When an adsorbed layer of CH₃O on Al-terminated Ni₂Al₃(10-11) (surface cell area 1.21 nm²) is calculated with rev-vdW-DF2 (remark: not checked against measurements), the mean formation energy per adsorbate (0.8 per nm², against CH4(g), H2O(g) and H2(g)) is -0.81 eV, the mean formation energy per adsorbate (2.5 per nm², against CH4(g), H2O(g) and H2(g)) is -0.70 eV, the mean formation energy per adsorbate (4.1 per nm², against CH4(g), H2O(g) and H2(g)) is -0.63 eV and the mean formation energy per adsorbate (5.8 per nm², against CH4(g), H2O(g) and H2(g)) is -0.56 eV.